Computed values

Task: estimate the optB88-vdW//rev-vdW-DF2 result for the dissociation of MoO(HCl)(NH)Cl$_{3}$* into MoO(NH)Cl$_{3}$* and HCl* on Mo/N-terminated β-Mo$_{2}$N(001) (remark: this method puts whole depositions too far uphill).
Answer: reaction energy (each species adsorbed separately) -1.31 eV

Q: What does r2SCAN+rVV10//rev-vdW-DF2 give for splitting of CHNH* into co-products CH* and NH* on the (321) face of molybdenum (remark: not checked against measurements)?
A: The reaction energy (each species adsorbed separately) is -1.06 eV.

Task: estimate the RPBE//r2SCAN+rVV10 result for the etch step (*Si)3SiBr + Br(g) → (*Si)2SiBr2 + *Si• (Br• breaking the Si-Si back bond) on (111) surface of silicon with one H atop every top-layer Si atom (in-plane supercell area: 1.15 nm2) (remark: not checked against measurements; its electronic state is in doubt; without the halogen atom's spin-orbit coupling).
Answer: reaction energy (from the separated reactants to the product) 0.08 eV

Task: estimate the r2SCAN+rVV10//rev-vdW-DF2 result for the bond scission of adsorbed SiH$_{2}$N(CH$_{3}$)$_{2}$ that gives N(CH$_{3}$)$_{2}$* and SiH$_{2}$* on the Si-terminated (10-12) surface of TaSi$_{2}$ (remark: not checked against measurements).
Answer: reaction energy (each species adsorbed separately) -0.15 eV

Q: What does RPBE//rev-vdW-DF2 give for HCO* → CO* + H* on Ru/Si-terminated RuSi(110) with the CsCl structure (remark: not checked against measurements)?
A: The reaction energy (each species adsorbed separately) is -1.08 eV.

Task: estimate the optB88-vdW//r2SCAN+rVV10 result for the reaction [C2H3O2]* + Ru(C6H6)(chd) → [C2H3O2]Ru(C6H6)* + chd (Ru(C6H6)(chd) = (benzene)(1,3-cyclohexadiene)ruthenium) at a full inhibitor layer of acetic acid (bound by AcOH + NH2* → C2H3O2* + NH3; 4.3 per nm²) on amorphous Si3N4 with 4.3 NH2 and 4.3 NH per nm² (1.16 nm² cell) (remark: not checked against measurements; its edge-sharing tetrahedra may be unusually reactive; one patch of a glass that a learned potential made; the slab has a lower form).
Answer: reaction energy (from the separated reactants to the separated products) 1.28 eV

Task: estimate the r2SCAN+rVV10//rev-vdW-DF2 result for the reaction Mo(PF3)4* → Mo(PF3)3* + PF3* on Si-terminated hexagonal MoSi2(10-11) (remark: this method puts whole depositions too far uphill).
Answer: reaction energy (each species adsorbed separately) -1.47 eV

Q: What does r2SCAN+rVV10 give for the reaction HfCp(NMe2)3 → C11H22HfN3* + H* (by C-H scission; HfCp(NMe2)3 = (cyclopentadienyl)tris(dimethylamido)hafnium) at a full inhibitor layer of CF3COOH (bound by CF3COOH → C2OF3* + O* + ½ H2; 3.4 per nm²) on W(110) (clean surface) (1.48 nm² periodic slab model) (remark: not checked against measurements; a product has no bond to the surface, and might desorb)?
A: The reaction energy (from the separated reactants to the adsorbed products) is -1.95 eV.

Q: What does rev-vdW-DF2//r2SCAN+rVV10 give for the reaction HfCl4 → HfCl3* + Cl* at a full inhibitor layer of HCOOH (bound by HCOOH → CHO2* + ½ H2; 7.6 per nm²), less one molecule per cell, on bare Ru(0001) (1.57 nm² cell) (remark: not checked against measurements; the inhibitors move aside, over an unknown barrier)?
A: The reaction energy (from the separated reactants to the adsorbed products) is -0.40 eV.

Q: What does optB88-vdW//rev-vdW-DF2 give for the elementary reaction chain-C6* → CCCC* + C2* on CoAl(110) (Al/Co termination) (chain-C6: a chain of bare carbon atoms) (remark: not checked against measurements; the program warned about an electronic state)?
A: The reaction energy (each species adsorbed separately) is 0.08 eV.

Q: What does r2SCAN+rVV10//rev-vdW-DF2 give for the surface reaction SiI$_{2}$N(C(CH$_{3}$)(NCH(CH$_{3}$)$_{2}$))(CH(CH$_{3}$)$_{2}$)(ads) → iPr-AMD(ads) + SiI$_{2}$(ads) on δ-Ni$_{2}$Si(100) with Ni termination (lattice parameters b < a < c) (iPr-amd: N,N'-diisopropylacetamidinate) (remark: not checked against measurements; a bond is so stretched that an adsorbate may be little more than its pieces)?
A: The reaction energy (each species adsorbed separately) is -0.82 eV.

Q: What does r2SCAN+rVV10//rev-vdW-DF2 give for the reaction Rh(CH3C(O)CHC(CH2)O)(cod)* → Rh(cod)* + CH3C(O)CHC(CH2)O* on Rh(211) (cod: 1,5-cyclooctadiene) (remark: this method puts whole depositions too far uphill; the slab's lower magnetic state isn't used)?
A: The reaction energy (each species adsorbed separately) is -0.40 eV.

Q: What does rev-vdW-DF2 give for the surface reaction Si$_{2}$_ads → 2 Si_ads at the Al/Ni-terminated (110) surface of NiAl (remark: not checked against measurements)?
A: The reaction energy (each species adsorbed separately) is 0.25 eV.

Q: What does r2SCAN+rVV10 give for the reaction BCl3 → BCl2* + Cl* on amorphous SiO$_{2}$ dried to 1.4 free OH per nm², with strained Si atoms exposed (1.45 nm² periodic slab model) (remark: not checked against measurements; one patch of a glass that a learned potential made; the slab has a lower form)?
A: The reaction energy (from the separated reactants to the adsorbed products) is -2.00 eV.

Task: estimate the r2SCAN+rVV10//rev-vdW-DF2 result for breakdown of COH already adsorbed on iridium (111) into OH* and adsorbed C (remark: not checked against measurements).
Answer: reaction energy (each species adsorbed separately) 0.68 eV

Task: estimate the rev-vdW-DF2 result for bond scission in adsorbed C$_{2}$H$_{2}$ to give 2 CH* on the Hf/N-terminated surface of HfN(100) (remark: not checked against measurements; the program warned about an electronic state).
Answer: reaction energy (each species adsorbed separately) 1.48 eV